Computed values

Within r²SCAN, Eu2BaSi3O10 (P21/m, monoclinic) is found to have an electrons per atom (filled shells, Si 3p) of 0.9, a band centre from the valence band top (filled shells, Si 3p) of -4.37 eV, an electrons per atom (filled shells, O 2p) of 5.1 and a band centre from the valence band top (filled shells, O 2p) of -2.69 eV.